TASK gives ordered K0.5Na0.5Cl in P-3m1 (+1.5% isotropic strain within the (0001) plane) a calculated smallest direct gap of 8.520 eV.

revPBE+D3(BJ) gives RbNaPb2Br6 in P4/mmm (on the lattice of RbNaPb2Cl6) a calculated smallest direct gap of 0.633 eV.